Computed values

Formula & Space group & Functional & Shear modulus G [GPa] & E [GPa] & Poisson's coefficient ν & Theoretical density [g/cm³] & B [GPa] & A$_{U}$ \\
\hline
Y$_{4}$AuTeSe$_{2}$ & #10 & r2SCAN+rVV10 & 35.1 & 90.6 & 0.29 & 6.79 & 72.2 & 1.9 \\
Zr-Mo compound ZrMo & #74 & DFT-r2SCAN & 48.8 & 132 & 0.35 & 8.24 & 146 & 2.4 \\
Ba2In2Sn & C2/m & DFT-r2SCAN & 19.4 & 47.7 & 0.23 & 5.46 & 28.9 & 0.52 \\
AgMnTiS$_{4}$ (silver manganese titanium sulfide) & #74 & DFT-r2SCAN & 19.6 & 54.2 & 0.39 & 4.13 & 79.1 & 1.8 \\
Ag-Ga-Al compound Ag$_{3}$Ga$_{2}$Al$_{6}$ & #166 & DFT-r2SCAN & 16.6 & 47.1 & 0.41 & 5.74 & 90.8 & 2.3 \\
MgZr$_{2}$Se$_{4}$ (magnesium zirconium selenide) & #10 & DFT-r2SCAN & 39.2 & 97.2 & 0.24 & 5.41 & 61.9 & 0.13 \\
Sr2ZnAs2 & Ibam & r2SCAN+rVV10 & 28.8 & 72.8 & 0.26 & 4.88 & 50.8 & 0.11 \\
Cd4OS3 & Pmn21 & DFT-r2SCAN & 16.7 & 46.3 & 0.39 & 5.13 & 69.5 & 0.12 \\